When Si2H [R-3m] is calculated with a calculation of effective masses (r2SCAN on HSE06+D3's structure, without spin-orbit coupling), the mean hole mass is 0.61 mₑ, the density-of-states mass of the electrons is 2.04 mₑ, the electron mass in the lightest direction is 0.23 mₑ, the electron mass in the heaviest direction is 1.66 mₑ, the electrons' distance to the next band at their edge is 0.94 eV and the density-of-states mass of the holes is 1.62 mₑ.
We ran a calculation of effective masses (r2SCAN on HSE06's structure, without spin-orbit coupling) on cubic AlSr2AsO6 [Fm-3m] and found that its mean hole mass is 1.71 mₑ, its density-of-states mass of the electrons is 0.31 mₑ, its electron mass in the lightest direction is 0.32 mₑ, its electron mass in the heaviest direction is 0.32 mₑ, its electrons' distance to the next band at their edge is 3.96 eV and its density-of-states mass of the holes is 4.69 mₑ.
We ran r2SCAN, averaged at 300 K on Lu3InO6 [R-3] and found that its mean hole mass is 3.93 mₑ.
We ran a calculation of effective masses (r2SCAN on HSE06's structure, without spin-orbit coupling) on orthorhombic AlHgCuS3 [Pmm2] and found that its mean hole mass is 0.61 mₑ, its density-of-states mass of the electrons is 0.15 mₑ, its electron mass in the lightest direction is 0.11 mₑ, its electron mass in the heaviest direction is 0.22 mₑ, its electrons' distance to the next band at their edge is 1.60 eV and its density-of-states mass of the holes is 1.68 mₑ.
When chalcopyrite BeGeN2 is calculated with a calculation of effective masses (r2SCAN on HSE06's structure, without spin-orbit coupling), the mean hole mass is 0.84 mₑ, the density-of-states mass of the electrons is 0.64 mₑ, the electron mass in the lightest direction is 0.32 mₑ, the electron mass in the heaviest direction is 0.42 mₑ, the electrons' distance to the next band at their edge is 0.00 eV and the density-of-states mass of the holes is 2.22 mₑ.
When YCuOSe [P4/nmm] is calculated with a calculation of effective masses (r2SCAN on HSE06+D3's structure, without spin-orbit coupling), the mean hole mass is 0.83 mₑ, the density-of-states mass of the electrons is 0.32 mₑ, the electron mass in the lightest direction is 0.28 mₑ, the electron mass in the heaviest direction is 0.46 mₑ, the electrons' distance to the next band at their edge is 0.52 eV and the density-of-states mass of the holes is 2.25 mₑ.
When monoclinic ZrGeTe3Se [P2_1/m] is calculated with r2SCAN, averaged at 300 K, the mean hole mass is 0.56 mₑ.
We ran r2SCAN+rVV10, averaged at 300 K on monoclinic RhPoBr [C2/m] and found that its mean hole mass is 0.99 mₑ.
We ran r2SCAN, averaged at 300 K on tetragonal ordered Sr0.5Ca0.5PbS2 [P4/nmm] and found that its mean hole mass is 0.30 mₑ.
When 1T-Sc2CCl2 [P-3m1] is calculated with r2SCAN+rVV10, averaged at 300 K, the mean hole mass is 1.90 mₑ.
When orthorhombic In2AsSeI [Pmn2_1] is calculated with r2SCAN+rVV10, averaged at 300 K, the mean hole mass is 1.00 mₑ.
We ran r2SCAN+rVV10, averaged at 300 K on orthorhombic TlOBr [Pmmn] and found that its mean hole mass is 1.52 mₑ.
When monoclinic Sr3GeS4 [Cm] is calculated with r2SCAN+rVV10, averaged at 300 K, the mean hole mass is 0.66 mₑ.
When hexagonal CaLiSb [P-62m] is calculated with r2SCAN, without spin-orbit coupling, averaged at 300 K, the mean hole mass is 0.38 mₑ.
When NbS2Cl2 [C2/m] is calculated with r2SCAN+D4, averaged at 300 K, the mean hole mass is 2.55 mₑ.
When rhombohedral InNaSeS [R3m] is calculated with a calculation of effective masses (r2SCAN on HSE06's structure, without spin-orbit coupling), the mean hole mass is 1.65 mₑ, the density-of-states mass of the electrons is 0.88 mₑ, the electron mass in the lightest direction is 0.35 mₑ, the electron mass in the heaviest direction is 0.59 mₑ, the electrons' distance to the next band at their edge is 2.67 eV and the density-of-states mass of the holes is 6.09 mₑ.